First-principles data

rev-vdW-DF2 run on reaction SiH3N(CH3)2* → SiH2N(CH3)2* + H* on Si-terminated tetragonal WSi2(112) precovered with 4.0 N(CH3)2 per nm², slab area 1.24 × 10⁻¹⁴ cm² per cell finished: Si-H bond length in the transition state (breaking bond) = 1.89 angstrom, ν‡ (magnitude of the imaginary frequency, fixed slab) = 399 cm-1, net Bader charge of the adsorbate at the transition state = -0.31 e, ZPE correction to Ea,fwd = -0.04 eV
HSE06 run on hexagonal La2O3 (space group P-3m1), Y on La's site next to a vacancy of O, charge -1, spin 1/2, on the O site with 6 La at a mean 2.73 Å, about C1 symmetry, nucleus: La with 7 O at 2.36 to 2.84 Å, with the most spin (remark: this charge is never the stable one; the defect's images may have set the spin's place) finished: spin density integrated over the atom's Voronoi cell = 0.081 electrons, p-orbital spin population in the atom's PAW sphere = 0.003 electrons, d-orbital spin population in the atom's PAW sphere = 0.035 electrons, Nf↑ − Nf↓ in the atom's PAW sphere = 0.009 electrons
rev-vdW-DF2 run on bilayer of GaSe-type Ga2SSe (S-Ga-Ga-Se from the bottom) on ZrS2 in AbC AbbA stacking, stacking notation starts at the bottom, capitals mark anions, common in-plane lattice imposed on the layers (remark: not checked against measurements) finished: absolute VBM position (referenced to the vacuum above) = -5.971 eV, E_CBM − E_vac (top side) = -5.200 eV
PBE0-D3(BJ)//ωB97X-D3(BJ) run on gas-phase abstraction SiH(N(CH3)2)3 + F → Si(N(CH3)2)3 + HF finished: ΔHr(T = 298 K) = -174.2 kJ/mol
harmonic transition-state theory on RPBE//rev-vdW-DF2 run on SiBrCl* → SiBr* + Cl* on the Sc/Si-terminated ScSi(010) surface (lattice constants c < a < b) (remark: an adsorbate has partly split; the barrier may be far too high, as the path may not begin at the reactant's lowest pose; the saddle is mainly another motion than the bond's breaking) finished: log10 kb (s⁻¹ per site, unit coverages) at 300 °C = -2.6
optB88-vdW on rev-vdW-DF2 geometries run on unmodified gold (111), ordered monolayer of the phosphonic acid C6H7O3P (R-PO(OH)2 → RPO3* + H2, R = phenyl), 4.58 molecules per square nanometre, with 2 in the computational cell (remark: this kind of calculation missed its lab check; such changes were mostly too negative; noisy by about 0.05 eV; without the herringbone reconstruction) finished: work function difference (coated minus uncoated) = -0.16 eV
DD-PBE0 on HSE06 geometries run on wurtzite AlN (space group P63mc), Sc on Al's site next to a vacancy of N, charge +2, spin 1/2, about Cs symmetry, nucleus: Sc with 3 N at 2.01 to 2.06 Å, part of the defect and with the most spin finished: spin density integrated over the atom's Voronoi cell = 0.242 electrons
r2SCAN+rVV10 run on O-deficient, Ga-doped monoclinic Hf0.25Zr0.75O2 (P21/c), 6.25% of cation sites holding Ga and 1.56% of O sites empty for charge neutrality, zero stress, one Zr23Hf7Ga2O63 special quasirandom structure (SQS) finished: CN_eff(Ga) = 5.1, average bond length of Ga = 1.985 angstrom, CN_eff(Zr) = 6.5, average bond length of Zr = 2.132 angstrom, CN_eff(Hf) = 6.7, average bond length of Hf = 2.128 angstrom
HSE06 run on cubic BAs (space group F-43m), Cr on B's site, in its lowest form at each charge (remark: not checked against measurements) finished: relaxation volume ΔV_rel of the -1 charge state, Fermi energy at the valence band edge = 17.0 Å³, relaxation volume (charge state -1, electron reservoir at the CBM) = 18.1 Å³, ∂E^f/∂ε_biax, (001) plane, tensile ε > 0, q = -1, EF = VBM = -235 meV/%, strain derivative of the defect formation energy for uniaxial stress along [110] (tensile strain positive), charge state -1, EF at the VBM, minimum over defect orientations = -154 meV/%, upper limit over orientations of the formation energy vs. tensile strain slope, uniaxial stress along [110], charge -1, Fermi energy at the valence band edge = -77 meV/%
rev-vdW-DF2 on r2SCAN+rVV10 geometries run on a-Nb2O5, reaction Nb-O + HBr → Nb-Br + H-O of one molecule with one Nb-O bond, 3 typical bonds, averaged (remark: the same calculation in r2SCAN+rVV10 missed its lab check on reaction energies; a learned potential made the glass; the search is unsure in glasses with a metal; many such bonds gave no path; at some sites the attacked bond doesn't fully break) finished: reaction energy relative to the gas-phase molecule and the pristine glass (negative = exothermic) = 0.05 eV
HSE06 on r2SCAN geometries run on amorphous In-Zn oxide (In:Zn = 1:2), O atom (bonded to 2 In and 2 Zn; 3.16 Å from the defect) at interstitial H (charge -1; as a hydroxyl; nearest metals Zn at 2.5 Å, Zn at 2.6 Å, Zn at 2.7 Å, Zn at 2.8 Å and Zn at 2.9 Å) (remark: such values missed their lab check; a learned potential made the glass; it may ionize in a larger cell; metals trap two of the electrons, and in HSE06 such forms are almost never as stable as charge +1; includes a lasting rearrangement of the glass; the sign means little, as η is near 1) finished: ¹⁷O quadrupole coupling C_Q (eQV_zz/h) = -3.29 MHz
r2SCAN+rVV10 run on (101) face of α-cristobalite (SiO2) bearing 4.9 single silanols (≡Si–OH) per square nanometre, reaction O-SiHCl2* + NH3 → O-SiCl2(NH2)* + H2 (co-reactant's ligand exchange; following O-H* + SiHCl3 → O-SiHCl2* + HCl; the grafted Si is bonded to one O of the surface), simulation box cross-sectional area: 1.63 nm2 finished: saddle-point distance R(Si···N) of the bond formed in the reaction = 1.83 angstrom, saddle-point distance R(H···O) of the bond formed in the reaction = 1.46 angstrom, dTS(H-H) for the new bond = 0.91 angstrom, saddle-point distance R(N···H) of the bond broken in the reaction = 1.10 angstrom, saddle-point distance R(O···H) of the bond broken in the reaction = 1.33 angstrom, saddle-point distance R(Si···H) of the bond broken in the reaction = 1.89 angstrom
rev-vdW-DF2 run on H2O2* → 2 OH* step on the Mo(110) surface at an EtCp precoverage of 2.3 per nm², slab area 1.75 × 10⁻¹⁴ cm² per cell (remark: this method missed its lab check on clean surfaces' barriers; an adsorbed state may be short-lived; no saddle, as the path falls straight to the products; the top lies below the separated reactants or products) finished: energy of the highest point on the proposed path relative to the adsorbed reactant = -0.01 eV
r2SCAN ΔSCF on r2SCAN+rVV10 geometries run on amorphous HfO2 surface at a coverage of 6.7 F atoms per nm², O atom (bonded to C; one of 5 alike) of intact adsorbed Mo(CO)6, θ = 0.84 nm⁻² (remark: its lab check passed, but had no case like this; one small patch, and a learned potential made the glass; the surface is metastable, as it has a lower form) finished: BE(O 1s) relative to E_vac of the surface prior to adsorption (single-line experimental calibration) = 539.81 eV, binding energy offset of the oxygen 1s photoemission peak from the substrate's own peak = 4.18 eV, initial-state component of the O 1s binding energy shift with respect to the substrate line = 3.30 eV, ΔBE_final(O 1s) vs. substrate peak = 0.88 eV
TASK on r2SCAN geometries run on α-Ga2O3 (R-3c) with Ce at 3.12% of the Ga positions and a dopant density of 1.3 × 10²¹ /cm³, periodic charge-neutral doping, pristine r2SCAN lattice constants, SOC not included (remark: not checked against measurements; dopant states pin the Fermi level, so the carrier count is an estimate) finished: mean energy of the lowest majority-spin Ce f level in the conduction band (above the valence band edge) = 5.04 eV, bottom of the lowest majority-spin Ce f level in the conduction band (above the valence band edge) = 5.03 eV, top of the lowest majority-spin Ce f level in the conduction band (above the valence band edge) = 5.04 eV, filling of the lowest majority-spin Ce f level in the conduction band = 93 %, share on Ce of the lowest majority-spin Ce f level in the conduction band = 98 %
optB88-vdW on rev-vdW-DF2 geometries run on bare W2N(001) crystallizing in the tetragonal β-Mo2N type, ordered monolayer of the thiol C10H5F17S (R-SH → RS* + ½ H2, R = 1H,1H,2H,2H-perfluorodecyl) (remark: not checked against measurements; the uncoated surface has a lower, rebuilt form; a small difference, which magnifies errors) finished: differential reaction energy per molecule from 2.18 to 2.73 molecules/nm² (negative = favorable) = -3.7 eV, differential reaction energy per molecule from 2.73 to 3.64 molecules/nm² (negative = favorable) = -3.4 eV
r2SCAN ΔSCF on r2SCAN+rVV10 geometries run on OH-terminated anatase TiO2(001) (4.7 terminal OH nm⁻²), I atom (in I3Ti; bonded to Ti; accepting an H bond from O; one of 3 alike) of the adsorbed product of the step O-H* + TiI4 → O-TiI3* + HI, θ = 0.78 nm⁻² (remark: not checked against measurements; the real surface's full reconstruction is left out; the product may have lower forms) finished: core-level I 3d5/2 binding-energy shift (relative to I bonded to Ti in gaseous titanium tetraiodide) = -1.78 eV, initial-state part of the I 3d5/2 shift (relative to I bonded to Ti in gaseous titanium tetraiodide) = -0.85 eV, final-state (screening) part of the I 3d5/2 shift (relative to I bonded to Ti in gaseous titanium tetraiodide) = -0.93 eV
r2SCAN-D4/SMD//B3LYP-D4 run on cleavage of the Sn–O bond between Sn(OH)3 and OIn(OH)2(H2O) by OH⁻ in aqueous solution (cluster model, In/Ga/Zn/Sn oxide such as IGZO or ITO), 3 additional explicit water molecules, 1 M etchant, hydrolysis (remark: this method missed its lab check; includes the metal's uptake of water; the metal may hold too few waters; forms with a further bridge, which can be much lower, were left out) finished: Gibbs free energy of the product complex relative to the separated reactants at 25 °C = -110.4 kJ/mol
r2SCAN+rVV10 run on a-ZrO2, reaction Zr-O + H2S → Zr-SH + H-O of one molecule with one Zr-O bond, in the pre-reaction complex at one representative 2.04 Å Zr–O bond, attacked Zr coordinated by 6 O, leaving O by 3 Zr at 106° and 142° to that bond (remark: a learned potential made the glass; other bonds change too) finished: net atomic charge on the attacked Zr (Bader) = 2.63 e, Bader effective charge of the departing O atom = -1.31 e, Bader charge on the S atom of the molecule = 0.03 e, AIM charge on the hydrogen atom being transferred = 0.00 e
LDA run on a bilayer of ZrSSe (S-Zr-Se from the bottom) on ZrSSe (Se-Zr-S from the bottom) in AcB CaB stacking, sites lettered from the bottom, anions in capitals (remark: not checked against measurements) finished: calculated band-gap energy = 0.42 eV
optB86b-vdW on r2SCAN geometries run on RhSi (space group Pnma), dissolved Cd, rich limits set by the pure elements or spontaneous vacancies, ignoring other compounds (remark: not checked against measurements) finished: equilibrium activation energy for diffusion by the interstitial mechanism, relative to its most stable site (Rh-rich limit) = 4.48 eV, equilibrium activation energy for diffusion by the interstitial mechanism, relative to its most stable site (Si-rich limit) = 4.37 eV
HISS run on an O vacancy near the interface of amorphous Al2O3 on amorphous SiO2, 1.2 Å into the amorphous Al2O3 from interface 2 (remark: one site in one model; the glass itself may hold the carrier; the same calculation in HSE06 missed its lab check) finished: Et − Ev (0/-1), a-Al2O3 = 5.80 eV, Et − Ev (-1/-2), a-Al2O3 = 6.24 eV
r2SCAN run on N substituting for O together with added H near the amorphous SiO2/amorphous InGaZnO4 interface (structural model 2), within non-crystalline InGaZnO4, 6.4 Å from interface no. 1 (remark: one site in one model; its depth differs with its charge; not checked against measurements) finished: E_bind of H (isolated-atom reference, positive = stable against loss of the atom), same charge 0 with and without the atom = 4.29 eV, E_bind of H (isolated-atom reference, positive = stable against loss of the atom), EF at mid-gap of amorphous InGaZnO4 = 4.01 eV, detachment energy of hydrogen as a free atom when the Fermi level lies at the conduction band edge of amorphous InGaZnO4 = 3.26 eV
HSE06 run on O vacancy with 2 added H near the interface of Al2O3 on Ga-terminated GaAs(001), 0.1 Å into the amorphous Al2O3 from interface 1, the upper cation-terminated (001) face of GaAs against Al2O3 (remark: one site in one model; includes a wider rearrangement of the stack; a lower structure may be missing; the passivant doesn't stay bonded at the defect; not checked against measurements) finished: binding energy (positive if bound) relative to 2 separate atoms of interstitial H 5.5 Å into the amorphous Al2O3 (Fermi level at the VBM of GaAs) = -0.49 eV